Calculated properties

intermetallic Mg3Sn, (0001)-oriented film, about 10 Å thick by DFT-LDA → lattice constant a 6.196 Å, mean distance to the nearest neighbour 3.058 Å, height between the outermost atoms 7.725 Å
Al4PAsSb2 (Pm) by GGA-PBEsol → lattice constant a 6.804 Å, lattice constant b 4.135 Å, lattice constant c 7.172 Å, density 3.764 g/cm³, mean distance to the nearest neighbour 2.474 Å, mean distance from Al to its 4 nearest neighbours 2.544 Å